Computed values

Calculations on ethanol adsorbed on a-Si₃N₄ with 4.3 NH₂/nm² and 4.3 NH/nm² (1.16 nm² cell) with r²SCAN+rVV10 (remark: not checked against measurements; one patch of a glass that a learned potential made; the slab has a lower form) yield a molecular adsorption energy (negative if bound) of -0.88 eV.

Calculations on butanethiol adsorbed on a-SiO₂ (F coverage: 4.1 nm⁻²) (1.45 nm² cell) with optB88-vdW//r²SCAN+rVV10 (remark: not checked against measurements; one patch of a glass that a learned potential made; the slab has a lower form) yield a molecular adsorption energy (negative if bound) of -0.86 eV.

With optB88-vdW//r²SCAN+rVV10, we obtain for HfI4 adsorbed on a full inhibitor layer of ethanol (bound by EtOH → C2H5O* + ½ H2; 4.7 per nm²), less one molecule per cell, on clean (111) surface of copper (1.48 nm² cell) (remark: not checked against measurements; the inhibitors move aside, over an unknown barrier) a molecular adsorption energy (negative if bound) of -3.22 eV.

With r²SCAN+rVV10, we obtain for trimethylaluminium adsorbed on clean TiN (100) facet (1.16 nm² cell) (remark: not checked against measurements) a molecular adsorption energy (negative if bound) of -2.16 eV.